| compound | symmetry | system | method | remark | result |
|---|---|---|---|---|---|
| reaction Cu(P(CH3)3)Cp(g) + 25/4 O2(g) → Cu(s) + P(CH3)3(g) + 5 CO2(g) + 5/2 H2O(g) | - | - | r2SCAN+rVV10//rev-vdW-DF2 | this method missed its lab check, putting depositions too far uphill | electronic reaction energy -26.51 eV; reaction free energy with each gas at 1 bar (200 °C) -26.94 eV; reaction free energy with each gas at 1 bar (300 °C) -27.06 eV; reaction free energy with each gas at 1 bar (400 °C) -27.19 eV |
| gas-phase HBr activation by Rh(CH2CHCH2)(CO) through oxidative addition to yield RhH(CH2CHCH2)Br(CO) | - | - | CCSD(T)//ωB97X-D3(BJ) | the same calculation in ωB97M-V missed its lab check on transition metals' reaction enthalpies | reaction enthalpy at 298 K -129.4 kJ/mol |
| diamond (C) | - | As_C–Mg_C complex, charge 0, spin 1/2, about C3v symmetry, nucleus: Mg with 9 C at 1.82 to 2.19 Å and 1 As at 2.19 Å, part of the defect, 2.19 Å from the atom with the most spin | hybrid DFT (HSE06) | the isotropic part lacks core polarization | isotropic ²⁵Mg hyperfine coupling a -35.7 MHz; axial ²⁵Mg hyperfine coupling b (A∥ = a + 2b) -0.09 MHz |
| Ge at the Cu/TaN coincidence phase boundary, (111) plane of Cu against the Ta-terminated (0001) plane of WC-type TaN | - | one impurity atom per 0.66 nm², near-coincidence match of 4:3 surface cells, in-plane rotation 30°, misfit accommodated by straining TaN -0.6% and -0.6% | DFT (r2SCAN) | not checked against measurements; an idealized interface, with no sites tried inside the TaN; the host has moments that may be an artifact; the conductor would break within itself first | free-surface segregation energy from a substitutional site in bulk Cu (negative if bound) (solute on the Cu fracture surface) -0.84 eV |
| wurtzite Al0.75Sc0.25N with Mg on 4.17% of the cation sites and Si on 4.17% of the cation sites | - | stress-free, one quasi-random Al32Sc12Si2Mg2N48 cell, lowest unconstrained path found for polarization reversal in 48 formula units | HSE06 on r2SCAN+rVV10 geometries | - | calculated band gap (at the transition state) 3.99 eV |
| the reaction CoCl2* + H* → CoCl* + HCl* on Si-terminated CoSi2(111) precovered with 10.8 H per nm² | - | 1.12 nm² cell | r2SCAN+rVV10//rev-vdW-DF2 | the same calculation in rev-vdW-DF2 missed its lab check on clean surfaces' barriers; the layer rearranges into a higher form than its reference, and a lower one may exist; the barrier may be too low, as DFT didn't follow the whole path | activation barrier from the separately adsorbed reactants 1.45 eV; reverse activation barrier from the separately adsorbed products 0.39 eV |
| gaseous GaMe2(SiH3) | - | name: dimethyl(silyl)gallium | binary-encounter-Bethe (BEB) theory on G0W0 levels//ωB97X-D3(BJ) | this method missed its lab check | peak total electron-impact ionization cross section 14.7 Å² |
| reaction MoCp2Cl2* → Mo(cyclo[CCHCHCHCH])CpCl2* + H* on Mo(110) precovered with 6.8 Cl per nm² | - | simulation cell of 1.75 nm² in the surface plane | RPBE//rev-vdW-DF2 | any barrier to entering the layer is left out | energy of the transition state relative to the gas-phase reactant 1.72 eV |
| bare monoclinic ZrO2(-111) | - | surface Zr atom (bonded to 6 O, and to C of the adsorbate; 0.7 Å below the adsorbate-free surface's top heavy atom; one of 2 alike) beside the adsorbed product of the step ZnEt* → Zn* + Et* (earlier: ZnEt2 dissociates at its bond to Et), coverage 0.75 per nm² | HSE06 ΔSCF on r2SCAN+rVV10 geometries | its lab check passed, but had no case like this; its calibration, in a metal, may not carry over; the product may have lower forms; less sure for a transition metal in a compound | core-level Zr 3d5/2 binding energy (from the vacuum level of the adsorbate-free surface, calibrated to one measured line) 186.24 eV |
| SiH2Cl2* dissociation to SiH2Cl* and Cl* on the Ni/Si-terminated NiSi(111) surface at a preadsorbed CH2CHCH2 coverage of 1.7 nm⁻² | - | simulation cell of 1.16 nm² in the surface plane | RPBE//rev-vdW-DF2 | not checked against measurements | reaction energy (each species adsorbed separately) -1.23 eV |
| HfSiO4 | I41/amd | He migration by the interstitial mechanism, path: the lowest for long-range travel along one line, charge 0 | DFT (PBEsol) | not checked against measurements | migration barrier 0.05 eV; migration volume (positive if pressure raises the barrier) 0.3 Å³; slope of the migration barrier with tensile biaxial strain in the (001) plane -11 meV/%; slope of the migration barrier with tensile strain under uniaxial stress along [100] -5 meV/% |
| one P atom on a free-standing trigonal-prismatic (1H) WSe2 monolayer with one missing Se in each face at the closest possible spacing | - | - | transition-state theory on rev-vdW-DF2 on r2SCAN+rVV10 geometries | not checked against measurements; bonds of the sheet break open; only between two bound sites, not for getting free; leaving the opening costs more; rough, by a factor of ten or more; no tunnelling | log10 of the rate of crossing the barrier through the sheet in s⁻¹ (from where it lands, 25 °C) -10.0; log10 of the rate of crossing the barrier through the sheet in s⁻¹ (from where it lands, 400 °C) 2.7 |
| lone S ad-atom on Mg(0001) | - | - | r2SCAN+rVV10 | this method missed its lab check on barriers | hopping diffusion barrier in the easiest direction 0.281 eV |
| zinc-blende GaAs | F-43m | B on Ga's site next to a vacancy of Ga, charge 0, spin 3/2, about Cs symmetry, nucleus: B with 4 As at 2.13 to 2.16 Å, part of the defect, 2.13 Å from the atom with the most spin | hybrid DFT (HSE06) | the ground state is unsure; in a test radical the isotropic part was over 25% off the all-electron value | isotropic ¹¹B hyperfine coupling a -2.22 MHz; axial ¹¹B hyperfine coupling b (A∥ = a + 2b) 0.56 MHz |
| third transition state in the aqueous oxidation of the Si-Si bond of SiF3-SiH2F (a cluster model of silicon) by HO2⁻ | - | 3 further explicit waters, etchant at 1 mol/L, multistep oxidation; at this point: Si-O forms, Si-Si breaks, O-O breaks and H transfer | ωB97M-V/SMD//B3LYP-D4 | - | Si-Si Wiberg bond order (bond to the leaving group) 0.56; intrinsic atomic orbital charge on the central Si 1.51 e; intrinsic atomic orbital charge on the leaving Si 1.13 e; Si-O Wiberg bond order (forming bond) 0.27 |
| Ga-Zn-O in the amorphous phase (Ga:Zn at. ratio 1:1) | - | H atom (of a hydroxyl; nearest O at 0.973 and 1.85 Å; its O has Ga at 1.90 Å (which has 5 O), Zn at 2.02 Å (4 O)) at interstitial H (charge +1; as a hydroxyl; nearest metals Ga at 2.4 Å, Ga at 2.4 Å, Zn at 2.5 Å, Zn at 2.6 Å and Zn at 2.9 Å) | DFT (r2SCAN) | such values missed their lab check, which had only other elements; a learned potential made the glass | quadrupole coupling C_Q of ²H 0.265 MHz; field-gradient asymmetry η 0.08 |